r2SCAN predicts that Be on Zn's site at the coherent twin boundary on (111) in ZnSe [F-43m] (a rotation twin, charge 0) (remark: not checked against measurements) has a segregation energy at the site closest to the fault plane (negative = bound) of 0.017 eV, an E_seg at the most stable site near the fault, negative for binding of -0.001 eV and a change in fault energy per 1% of sites, estimated for a dilute random solid solution of 0.1 mJ/m².
RPBE on r2SCAN geometries predicts that nickel on a silver site at a coherent twin boundary (CTB) on (111) in Ag [Fm-3m, #225] (remark: not checked against measurements) has a segregation energy at the site closest to the fault plane (negative = bound) of 0.015 eV and an E_seg at the most stable site near the fault, negative for binding of 0.008 eV.
RPBE on r2SCAN geometries gives S on Ta's site at the coherent twin boundary on (112) in Ta [Im-3m] (after sliding sideways from the ideal structure) (remark: not checked against measurements; the reference site may not be converged; a lower structure may be missing) a segregation energy at the site closest to the fault plane (negative = bound) of -0.301 eV and an E_seg at the most stable site near the fault, negative for binding of -0.344 eV.
r2SCAN (VASP) predicts that magnesium on an aluminum site at an antiphase domain boundary lying on (111) in Al3Sc [Pm-3m, #221] (R = 1/2[1-10]) (remark: not checked against measurements) has a segregation energy at the site closest to the fault plane (negative = bound) of 0.093 eV, an E_seg at the most stable site near the fault, negative for binding of -0.292 eV and a change in the fault energy per 1% of sites (of the Al sites, estimated for a dilute random solution) of 0.6 mJ/m².